## Mo2Ir3Co3 (P-6m2), Rh substituting for Co, 1 in 9
r2SCAN+rVV10 results
density of states within about 0.4 eV of the Fermi level: 0.592 states/eV per atom
spin polarisation near the Fermi level: -4.95 %
net spin moment of the cell: 10.34 μB
largest spin moment on one atom: 1.569 μB

## SrRuIrO6 (P312), neutral Kr interstitial, 27-atom cell
HSE06 results
remark: doubtful
calculated widest gap near the Fermi level: 1.405 eV
calculated gap between filled and empty levels: 1.405 eV
net spin moment of the cell: 3 μB
largest spin moment on one atom: 1.954 μB